Calculated properties

near-interface V_O, amorphous HfO2 on 1L WS2, 6.1 Å into the amorphous HfO2 from interface 2, at a site bonded to 3 Hf
functional: HSE06+D3(BJ)
remark: one site in one model; one charge is only metastable; a nearby site is lower; a lower state of another sort isn't counted; not converged with the cell's size; a lower structure may be missing; this method missed its lab check
trap level Et(+2/+1) measured from EV of the WS2 monolayer: 3.21 eV
(+2/+1) transition level below the conduction band minimum of monolayer WS2: -1.14 eV
E(+2/+1) − EV, with EV of amorphous HfO2: 4.51 eV
CTL (+2/+1) depth below the a-HfO2 CBM: 1.04 eV
trap level Et(+2/0) measured from EV of the WS2 monolayer: 2.92 eV
(+2/0) transition level below the conduction band minimum of monolayer WS2: -0.85 eV